At the mBJ level, ScGa2AlN4 (P-42m) (at 16 GPa) shows a theoretical band gap E$_{g}$ of 4.22 eV.
According to PET-OMat-S (machine-learned potential), trigonal C$_{2}$Mo$_{2}$NbTa (P3m1, #156) (P3m1 order with 30% unlike pairs) has an elastic tensor component C$_{44}$ of 89.57 GPa, a highest Γ-point phonon frequency of the simulation cell of 654.9 cm-1 and an energy relative to the P3m1 ordering with 40% unlike pairs of -2.800 meV per atom.
According to r2SCAN meta-GGA, tetragonal Bi$_{3}$Cu$_{3}$Sn$_{2}$ (P4mm, #99) has a cell volume per atom of 22.7 Å3/atom.
At the r2SCAN meta-GGA level, tetragonal CNa$_{2}$Ni$_{2}$S (P4mm, #99) shows a N(E) within ~0.2 eV of E$_{F}$ of 0.415 states/eV per atom.
According to HSE06 hybrid DFT, hexagonal H$_{3}$O$_{9}$P$_{3}$Sc$_{2}$ (P6$_{3}$/m, #176) (+1.5% biaxial strain in the (0001) plane) has a theoretical band gap E$_{g}$ of 6.61 eV.
At the DFT (PBE) level, Pt2GeSi (Pmc21) shows a ΔE$_{f}$ of -0.55 eV atom⁻¹.
At the PBE+D3(BJ) level, hexagonal AgLi$_{3}$ (P6$_{3}$/mmc, #194) shows a cell volume per atom of 15.6 Å3/atom.
At the DFT-LDA level, Ga3AlSb4 (R3m) shows a cell volume per atom of 28.1 Å3/atom.